Computed values

## InAl3P3As [#8], (010) slab, 7.9 Å film
N12-SX results
calculated energy gap: 2.1 eV

## K2AlF6, (10-10) film, about 10 Å thick (on the ordered crystal's own axes), with Rb for the outermost K
WC results
remark: doubtful
work function Φ: 6.9 eV

## CaMg2Au3 [#123]
PET-OMat-S (machine-learned potential) results
C44: 32.95 GPa
Poisson's ratio (Voigt–Reuss–Hill average): 0.332
polycrystalline longitudinal elastic wave velocity v_l: 3.223 km s⁻¹
polycrystalline transverse sound velocity: 1.617 km s⁻¹
elastic-constant Debye temperature T_D: 199.1 K

## Sr3Ag2Zn2P4 [#164], neutral silver vacancy defect (Vac_Ag), 33-atom cell
optPBE-vdW results
DOS near E_F (about ±0.4 eV): 0.099 states/eV per atom

## Mo5Ge3 [C2/c], Bi substituting for Ge (next to 10 Mo), 1 in 12
HSE06 results
DOS near E_F (about ±0.4 eV): 0.520 states/eV per atom

## TaMn2Si [#225], neutral tantalum vacancy defect (Vac_Ta), 32-atom cell, from the pure elements
SOGGA results
remark: doubtful: it includes the strain energy of another functional's geometry
formation energy: 3.0 eV

## TiRhAs, (110) film, about 8 Å thick (on the ordered crystal's own axes)
r²SCAN results
CBM depth below vacuum: 4.0 eV

## Mg3PdZn [#12], (001) slab, 11.3 Å film
PBEsol results
DOS near E_F (about ±0.2 eV): 0.450 states/eV per atom

## SrAg5 [#216], sodium dopant on a strontium site (Na_Sr), 1 in 4
r²SCAN results
remark: doubtful
substitutional energy: 0.8 eV

## InI2 [#52]
HSE06 results
calculated energy gap: 2.8 eV

## NaLiNb2Se4 [#164], (10-10) slab, 15.1 Å film
HSE06 results
work function Φ: 4.5 eV

## RhPtPd4 [#12], (001) slab, 12.6 Å film
HSE12 results
DOS near E_F (about ±0.2 eV): 0.840 states/eV per atom

## Mg3La2Zn3 [#160]
HSE06 results
DOS near E_F (about ±0.2 eV): 0.378 states/eV per atom

## NbRu2Li [#225]
revTPSS results
DOS near E_F (about ±0.4 eV): 0.803 states/eV per atom

## TaNbWSi6 [#42], (110) slab, 8.0 Å film
r²SCAN+D3(BJ)-ATM results
calculated energy gap: 0.0 eV

## InGaSSe [#8], 2D form, 3 layers
r²SCAN+D4 results
remark: doubtful
CBM depth below vacuum: 3.9 eV

## KTlSe3 [#36], (110) slab, 12.0 Å film
r²SCAN results
E_surf: 0.2 J m⁻²

## K2TlInO4 [P2/m]
r²SCAN+rVV10 results
calculated widest band gap in the vicinity of the Fermi level: 1.741 eV
calculated highest occupied to lowest unoccupied eigenvalue gap: 1.741 eV

## Fe5Ge [#164], (11-20) slab, 6.0 Å film
r²SCAN results
DOS near E_F (about ±0.2 eV): 0.618 states/eV per atom
degree of spin polarisation around E_F: -35.48 %
maximum local spin moment: 2.958 Bohr magnetons

## LiMgH3 [#148], (11-20) slab, 7.4 Å film
vdW-DF-cx results
CBM depth below vacuum: 1.8 eV

## Sr2YCu3O6 [#123], (101) slab, 7.1 Å film
r²SCAN+D3(BJ)-ATM results
remark: doubtful: it includes the strain energy of another functional's geometry
E_surf: 1.1 J m⁻²

## ScRu4Sn3 [#139], (100) slab, 9.0 Å film
HSE06 results
remark: doubtful
DOS near E_F (about ±0.2 eV): 0.250 states/eV per atom

## baryte (BaSO4)
HSE12 results
calculated energy gap: 8.6 eV

## InAl3N4 [#160], (11-20) slab, 4.8 Å film
PBEsol results
ionization energy: 5.1 eV

## Ti3Mo3Ge2Si [#189], (10-10) slab, 6.0 Å film
optPBE-vdW results
DOS near E_F (about ±0.2 eV): 0.975 states/eV per atom

## Fe4Rh5Zn [#123], (101) slab, 11.6 Å film
HSE06 results
calculated energy gap: 0.0 eV

## FeCuPd8Pt [#8]
EAM (force field) results
G_VRH: 55.46 GPa
VRH Young's modulus: 151.3 GPa
highest phonon frequency at q = 0 for the cell used in the calculation: 215.8 cm⁻¹
energy relative to the composition-weighted average of Fe2Pd8Pt and Cu2Pd8Pt in their C2/m forms: -0.079 meV/atom
Poisson's ratio (Voigt–Reuss–Hill average): 0.364
polycrystalline longitudinal elastic wave velocity v_l: 4.583 km s⁻¹

## TiVN [#156], (11-20) slab, 4.3 Å film
EV93 results
work function Φ: 2.9 eV

## A15 Ta3Au, niobium dopant on a gold site (Nb_Au), 25% Nb
BEEF-vdW results
DOS near E_F (about ±0.4 eV): 0.886 states/eV per atom

## Al2Ga4P5As [#1]
r²SCAN+D3(BJ)-ATM results
electron effective mass: 0.40 m0

## Co3PtCu3 [R3m], (11-20) surface, 6.4 Å film
AM05 results
DOS near E_F (about ±0.2 eV): 1.085 states/eV per atom
degree of spin polarisation around E_F: -66.04 %
maximum local spin moment: 1.946 Bohr magnetons

## ZrV3C4 [#166], (11-20) slab, 7.5 Å film
r²SCAN+SOC results
work function Φ: 3.7 eV